compound & symmetry & case & method & remark & result \\
\hline
C & Fd-3m & Be on C's site, charge 0, spin 1, about Cs symmetry, nucleus: Be with 4 C at 1.61 to 1.74 Å, part of the defect, 1.74 Å from the atom with the most spin & DD-PBE0 on HSE06 geometries & - & ⁹Be Fermi contact parameter 2.33 MHz; ⁹Be anisotropic hyperfine parameter b (A∥ = a + 2b) 1.81 MHz; ⁹Be quadrupole coupling constant -1.76 MHz; local spin population from Voronoi analysis 0.224 electrons \\
alpha-gallium nitride & - & calcium-beryllium pair (Ca_Ga–Be_Ga), charge -1, spin 1/2, about C1 symmetry, nucleus: Be with 4 N at 1.79 to 1.81 Å, part of the defect, 1.8 Å from the atom with the most spin & HSE06 & - & ⁹Be Fermi contact parameter 4.60 MHz; ⁹Be anisotropic hyperfine parameter b (A∥ = a + 2b) -1.03 MHz; ⁹Be quadrupole coupling constant 0.37 MHz; EFG asymmetry parameter η 0.44; local spin population from Voronoi analysis -0.008 electrons; s-orbital spin population in the atom's PAW sphere -0.003 electrons \\
monoclinic gallium oxide & - & vacancy-beryllium pair (V_Ga–Be_Ga), charge -1, spin 1/2, on the Ga site with 4 O at a mean 1.84 Å and the Ga site with 6 O at a mean 2.00 Å, about C1 symmetry, nucleus: Be with 3 O at 1.54 to 1.61 Å, part of the defect, 4.51 Å from the atom with the most spin & r²SCAN on HSE06 geometries & this charge is never the stable one; the ground state is unsure & ⁹Be Fermi contact parameter 0.02 MHz; ⁹Be anisotropic hyperfine parameter b (A∥ = a + 2b) -0.18 MHz; ⁹Be quadrupole coupling constant 1.94 MHz; local spin population from Voronoi analysis 0.000 electrons \\
α-alumina & R-3c & beryllium dopant on an aluminum site (Be_Al), charge 0, spin 1/2, about C1 symmetry, nucleus: Be with 3 O at 1.59 to 1.61 Å, part of the defect, 2.74 Å from the atom with the most spin & r²SCAN on HSE06 geometries & - & ⁹Be Fermi contact parameter 0.28 MHz; ⁹Be anisotropic hyperfine parameter b (A∥ = a + 2b) -0.38 MHz; ⁹Be quadrupole coupling constant 1.90 MHz; local spin population from Voronoi analysis -0.002 electrons \\